At the DFT (LDA) level, O-site P in MoOCl4 (space group I4) (on 1 of 4 sublattice sites) (remark: doubtful: it includes the strain energy of another functional's geometry) shows a substitution energy of 5.56 eV.
At the DFT (LDA) level, Te-site Bi (site 2 of 3) in Mg2Cd3Se2Te3 (space group Cm) (on 1 of 9 sublattice sites) (remark: doubtful: it includes the strain energy of another functional's geometry) shows a substitution energy of 1.93 eV.
According to MACE-MPA-0 (machine-learned potential), P-site Ge in Ag3PSe4 (space group Pmn21) (on 1 of 4 sublattice sites) has a substitution energy of -0.56 eV.
At the DFT-PBEsol level, Au-site Pt (next to 5 Au, 4 Ca and 1 Sc) in CaScAu4 (space group P4/mmm) (on 1 of 16 sublattice sites) shows a substitution energy of 0.18 eV.
According to DFT-r2SCAN, Rh-site Pt in RhCoNiAl3 (space group P4mm) (on 1 of 4 sublattice sites) (remark: doubtful: it includes the strain energy of another functional's geometry) has a substitution energy of 0.25 eV.
According to DFT-PBEsol, O-site N (next to 1 Fe and 1 Mn) in Sr3MnFeO7 (space group I4mm) (on 1 of 28 sublattice sites) has a substitution energy of 4.10 eV.
At the PET-MAD-S 1.6 (machine-learned potential) level, Sr-site La in SrYGa4 (space group I-4m2) (on 1 of 5 sublattice sites) shows a substitution energy of -0.83 eV.
According to r²SCAN+SOC, Se substituting for Mg in MgC2 (space group P42/mnm) (1 in 16) has a substitution energy of 5.29 eV.
According to DFT-HSE06, Cd substituting for Ga in HfZn3Ga3 (space group R-3m) (1 in 12) has a substitution energy of 0.84 eV.
At the DFT-HSE06 level, Ru-site Fe in Ta3Ru (space group Fm-3m) (on 1 of 8 sublattice sites) shows a substitution energy of 2.62 eV.
At the DFT-PBEsol level, Fe substituting for Mn in CoMnO3 (space group R-3) (1 in 8) shows a substitution energy of 1.41 eV.
According to r²SCAN+rVV10, Se substituting for Sb (13-fold site) in Ti2Fe3Sb2 (space group R3m) (1 in 8) has a substitution energy of 0.98 eV.
According to r²SCAN+rVV10+SOC, Ga-site Al (site 5 of 8) in Ga8P2As5Sb (space group Pm) (on 1 of 16 sublattice sites) (remark: doubtful: it includes the strain energy of another functional's geometry) has a substitution energy of -0.32 eV.
According to DFT-r2SCAN, O-site C (site 3 of 4) in orthorhombic LaTaO4 (on 1 of 16 sublattice sites) (remark: doubtful: it includes the strain energy of another functional's geometry) has a substitution energy of 8.83 eV.
At the r²SCAN+SOC level, Te-site P in CuSbTe (space group P213) (on 1 of 8 sublattice sites) (remark: doubtful: it includes the strain energy of another functional's geometry) shows a substitution energy of 0.49 eV.
According to vdW-DF2, B-site Ga in YB (space group R-3m) (on 1 of 14 sublattice sites) (remark: doubtful: it includes the strain energy of another functional's geometry) has a substitution energy of 1.06 eV.
At the optB88-vdW level, In-site Sn (site 1 of 2) in InAlP2 (space group Aem2) (on 1 of 8 sublattice sites) (remark: doubtful: it includes the strain energy of another functional's geometry) shows a substitution energy of 1.23 eV.
At the DFT (LDA) level, Ge substituting for As (site 2 of 3) in Ga8PAs5Sb2 (space group Pmm2) (1 in 10) (remark: doubtful: it includes the strain energy of another functional's geometry) shows a substitution energy of 0.96 eV.
At the DFT-HSE06 level, Mo-site Y in MoAl5 (space group C2/c) (on 1 of 6 sublattice sites) shows a substitution energy of 1.48 eV.
At the r²SCAN+rVV10 level, Al-site Ge (site 4 of 4) in In2Al4N3P3 (space group P3m1) (on 1 of 12 sublattice sites) (remark: doubtful: it includes the strain energy of another functional's geometry) shows a substitution energy of 1.65 eV.
According to r²SCAN+rVV10, Al-site Pb (next to 8 Al and 4 Ta) in Ta4Al5 (space group I4/mmm) (on 1 of 15 sublattice sites) has a substitution energy of 2.30 eV.
According to DFT-HSE06, Zn-site Ga (site 1 of 2) in monoclinic ZnAs2 (on 1 of 16 sublattice sites) (remark: doubtful) has a substitution energy of 0.79 eV.
According to DFT-PBEsol, Zn-site Pd in Y5Zn2Bi (space group I4/mcm) (on 1 of 8 sublattice sites) has a substitution energy of -1.07 eV.
At the DFT-r2SCAN level, La-site Ba in LTO La2CuO4 (on 1 of 8 sublattice sites) (remark: doubtful: a missing or small moment may come from starting with too little spin, or none) shows a substitution energy of 2.44 eV.
At the DFT-PBEsol level, Al-site Hf in AlB2 (space group P6/mmm) (on 1 of 18 sublattice sites) (remark: doubtful) shows a substitution energy of -1.81 eV.
According to DFT-r2SCAN, Zn-site Fe in Cu2ZnGaTe4 (space group I-42m) (on 1 of 4 sublattice sites) has a substitution energy of 1.05 eV.
At the PET-MAD-S 1.6 (machine-learned potential) level, Ta-site W (15-fold site) in μ-phase Ta7Ni6 (on 1 of 28 sublattice sites) shows a substitution energy of 0.65 eV.
According to DFT-PBEsol, Bi substituting for Ge (3-fold site) in La3Co2Ge4 (space group C2/m) (1 in 12) has a substitution energy of 0.89 eV.
At the SOGGA level, Ag-site Cu in Ca2AgAl7 (space group P-4m2) (on 1 of 4 sublattice sites) (remark: doubtful: it includes the strain energy of another functional's geometry) shows a substitution energy of 0.19 eV.
According to DFT-HSE06, Mo-site vanadium in TiWMo2Co12 (space group P-6m2) (on 1 of 6 sublattice sites) has a substitution energy of -0.76 eV.
At the r²SCAN+SOC level, Mg substituting for Zn in ZnAl (space group P4/mmm) (1 in 16) (remark: doubtful: it includes the strain energy of another functional's geometry) shows a substitution energy of 0.02 eV.
According to r²SCAN+SOC, In substituting for Ge in LaIr2SnGe (space group P4/nmm) (1 in 8) (remark: doubtful: it includes the strain energy of another functional's geometry) has a substitution energy of 0.81 eV.